DFT results

r²SCAN run on additional O atom in a-W39Si23N38, in one cell, at the highest saddle of the easiest endless path, with nearby atoms Si 1.70, Si 1.81, N 2.34 Å away, without zero-point energy (remark: not checked against measurements; for H in metallic glasses such barriers are mostly above the measured ones; a learned potential made the glass) finished: activation energy of permeation (per atom, from triplet O2 gas) = -0.51 eV